DFT results

Calculations on gaseous NbCl3(NHMe) (name: trichloro(methylamido)niobium) with ωB97M-V//ωB97X-D3(BJ) (remark: not checked against measurements) yield an adiabatic electron affinity of 1.79 eV.
With LAK on r2SCAN geometries, we obtain for an In atom (neighbours O at 2.10, 2.14, 2.19 and 2.25 Å; H at 1.83 Å; nearest metal Ga at 3.17 Å; 1.83 Å from the defect) at an O vacancy holding one H (charge +1; as H on metal; the missing O was bonded to 2 In and 1 Ga; nearest metals In at 2.1 Å, In at 2.1 Å, Ga at 2.8 Å, Zn at 3.7 Å and Ga at 3.9 Å) in amorphous 2:1:1 indium-gallium-zinc oxide (remark: such values missed their lab check, which had only other elements; a learned potential made the glass; includes a lasting rearrangement of the glass) a quadrupole coupling C_Q of ¹¹⁵In of -165 MHz and a field-gradient asymmetry η of 0.39.
With HSE06, we obtain for an oxygen interstitial in c-In2O3 (charge -1, spin 1/2, about C1 symmetry, nucleus: In with 6 O at 2.14 to 2.23 Å, 3.64 Å from the atom with the most spin) (remark: this charge is never the stable one; the isotropic part lacks core polarization) a principal ¹¹⁵In hyperfine value (smallest in size) of -53.7 MHz, a principal ¹¹⁵In hyperfine value (middle in size) of -56.4 MHz and a principal ¹¹⁵In hyperfine value (largest in size) of -56.8 MHz.
Calculations on zinc blende Al0.67Sc0.33N with Gd on 4.17% of the cation sites (stress-free, one quasi-random Al30Sc16Gd2N48 cell) with r2SCAN+rVV10 yield an effective coordination number of Al of 4.0, a mean bond length of Al of 1.916 Å, an effective coordination number of Sc of 4.0, a mean bond length of Sc of 2.077 Å, an effective coordination number of Gd of 4.0 and a mean bond length of Gd of 2.224 Å.
Calculations on a full inhibitor layer of 3-hexyne (bound by hexyne + H* → C6H11*) on amorphous MoO3 slab with a surface OH density of 4.1 per nm², modeling the native oxide on molybdenum (2.7 molecules per nm² in a 1.46 nm² surface cell) with r2SCAN+rVV10 (remark: one patch of a glass that a learned potential made) yield a diameter of the widest opening once the most weakly held molecule is removed of 3.8 Å, a fraction of the surface covered by the molecules' van der Waals spheres of 0.85, a diameter of the widest opening of 2.0 Å and a mean height of the molecules' top atoms above the surface of 3.5 Å.
With LAK, we obtain for famatinite-type Cu3AsSe4 (geometry optimized at the r²SCAN level) a ballistic conductance per area (across the (001) plane) of 0.101 ×10¹⁵ S/m², a ballistic conductance per area (across the (100) plane) of 0.111 ×10¹⁵ S/m², a ballistic conductance per area (across the (110) plane) of 0.113 ×10¹⁵ S/m², a ballistic conductance per area (across the (101) plane) of 0.109 ×10¹⁵ S/m² and a ballistic conductance per area (across the (111) plane) of 0.111 ×10¹⁵ S/m².
Calculations on the reaction toluidine → toluidine* (which only swaps a proton with the surface; toluidine = p-toluidine) on amorphous HfO2 surface with an OH density of 6.7 nm⁻² (1.19 nm² surface unit cell) with r2SCAN+rVV10 (remark: not checked against measurements; one patch of a glass that a learned potential made; other bonds change too; the step only swaps a proton, and leaves the molecule whole) yield a reaction energy (from the separated reactants to the adsorbed products) of -1.54 eV.
Calculations on the reaction Si-H* + MoO2Cl2 → Si-MoO2Cl* + HCl (ligand exchange on a hydrogen-ended surface) on H/Si0.5Ge0.5(100)-(2×1) with 1 H on every dimer atom (surface cell area 1.22 nm²) with rev-vdW-DF2//r2SCAN+rVV10 (remark: not checked against measurements; one random arrangement of the alloy) yield an adsorption energy before reaction (negative if bound) of -0.39 eV, a reaction energy (from the separated reactants to the separated products) of 0.58 eV, a reaction energy (from the separated reactants to the adsorbed products, before desorption) of 0.30 eV and a desorption energy of the gaseous product of 0.29 eV.
Calculations on the reaction GeH4(g) + Cl* → GeH3* + HCl(g) (exchange with a surface group; the two bonds swap partners) at a surface Si atom on chlorine-passivated silicon (001) surface with 2×1 periodicity (surface cell area 2.36 nm²) with ωB97M-V//r2SCAN+rVV10 with a CCSD(T) cluster correction (remark: not checked against measurements) yield an activation barrier (from the adsorbed state) of 1.99 eV, a transition-state energy (relative to the separated reactants) of 1.83 eV and a reverse barrier (from the adsorbed products) of 1.33 eV.
Calculations on wurtzite Al0.75Sc0.25N with La on 8.33% of the cation sites ((0001) film at +2% biaxial strain, one quasi-random Al32Sc12La4N48 cell, uniform polarization reversal through the layered hexagonal structure) with r2SCAN+rVV10 (remark: not checked against measurements) yield a switching barrier of 227.4 meV per formula unit, an energy of the reversed state relative to the start, with the dopants left in place of 25.0 meV per formula unit and a spontaneous polarization (half the charge switched along c) of 99.1 μC/cm².
With RPBE + transition-state theory with a kT/h prefactor, we obtain for oxygen vacancy near the a-SiO2/a-InGaZnO4 interface (6.3 Å into the amorphous InGaZnO4 from interface 2, total charge 0, reaction: the O vacancy + H2 → 2 H on its cations) (remark: one path at one site in one model; the products have a lower arrangement; not checked against measurements) a log10 of the zero-point-corrected reverse rate per second (at 125 °C) of 8.6 and a log10 of the zero-point-corrected reverse rate per second (at 400 °C) of 10.6.
Calculations on the reaction Hf(OiPr)4 → Hf(OiPr)3* + OiPr* (Hf(OiPr)4 = tetraisopropoxohafnium) on clean molybdenum (110) surface (1.54 nm² surface unit cell) with r2SCAN+rVV10 (remark: this method missed its lab check on barriers) yield an activation barrier (from the adsorbed state) of 0.50 eV and a transition-state energy (relative to the separated reactants) of -3.23 eV.